When Y3B2 (R-3m) (in the Y3C2 lattice) is calculated with rVV10, the frequency of the lowest Γ-point optical mode (negative values denote imaginary frequencies) is 60.21 cm⁻¹.

When Pd3In (Pm-3m) is calculated with DFT-HSE06, the frequency of the lowest Γ-point optical mode (negative values denote imaginary frequencies) is 118.2 cm⁻¹.

We ran DFT-r2SCAN on Ca2CuN2 (C2/m) and found that its frequency of the lowest Γ-point optical mode (negative values denote imaginary frequencies) is 118.0 cm⁻¹.

We ran DFT-r2SCAN on Ga2AlN3 (P3m1) and found that its frequency of the lowest Γ-point optical mode (negative values denote imaginary frequencies) is 128.8 cm⁻¹, its mean κ_lat (T = 300 K) is 141.2 W m-1 K-1, its lattice thermal conductivity perpendicular to the c axis at room temperature is 159.4 W m-1 K-1, its phonon thermal conductivity along the c-axis at room temperature is 104.8 W m-1 K-1 and its mean phonon thermal conductivity κph at room temperature, excluding phonon-isotope scattering is 157.8 W m-1 K-1.

When TiRu4 (I4/m) is calculated with PET-MAD-S 1.6 (machine-learned potential), the frequency of the lowest Γ-point optical mode (negative values denote imaginary frequencies) is 119.2 cm⁻¹.

We ran rigid-ion Morse (force field) on Ti2SnO6 (P-31m) and found that its frequency of the lowest Γ-point optical mode (negative values denote imaginary frequencies) is 200.1 cm⁻¹.

When SrIn2Se4 (I422) (on the lattice of CaIn2Se4) is calculated with DFT-r2SCAN, the frequency of the lowest Γ-point optical mode (negative values denote imaginary frequencies) is 47.09 cm⁻¹, the mean high-frequency relative permittivity is 6.354, the mean long-wavelength refractive index is 2.521 and the double refraction (ne − no) is 0.365.

When WAlO4 (C2/m) (under biaxial strain of +1% in the (010) plane, other dimensions fixed) is calculated with PET-OMat-S+D3(BJ) (machine-learned potential) (remark: doubtful), the frequency of the lowest Γ-point optical mode (negative values denote imaginary frequencies) is 129.0 cm⁻¹.

We ran r2SCAN+rVV10 on MoOBr2I2 (C2/m) (+0.75% equibiaxial strain in (001)) and found that its frequency of the lowest Γ-point optical mode (negative values denote imaginary frequencies) is -138.6 cm⁻¹.

When GaBP2 (P3m1) (+1.5% biaxial strain in the (0001) plane) is calculated with DFT-PBEsol, the frequency of the lowest Γ-point optical mode (negative values denote imaginary frequencies) is 67.79 cm⁻¹.

When In4B2N4AsP (Cm) is calculated with DFT-PBEsol, the frequency of the lowest Γ-point optical mode (negative values denote imaginary frequencies) is 77.36 cm⁻¹.

We ran DFT-HSE06 on cubic titanium trialuminide and found that its frequency of the lowest Γ-point optical mode (negative values denote imaginary frequencies) is 268.6 cm⁻¹.

We ran PET-OMAD-S (machine-learned potential) on MgTiCu2Ga2 (P-3m1) and found that its frequency of the lowest Γ-point optical mode (negative values denote imaginary frequencies) is 89.80 cm⁻¹.

We ran BEEF-vdW on CsRbK2Cl4 (P2/m) and found that its frequency of the lowest Γ-point optical mode (negative values denote imaginary frequencies) is 41.70 cm⁻¹.

We ran DFT-r2SCAN on Ta2FeCoNi4 (Cmmm) and found that its frequency of the lowest Γ-point optical mode (negative values denote imaginary frequencies) is 88.57 cm⁻¹.

When dititanium nitride (Ti2N) (R-3m) is calculated with DFT-r2SCAN, the frequency of the lowest Γ-point optical mode (negative values denote imaginary frequencies) is 227.5 cm⁻¹.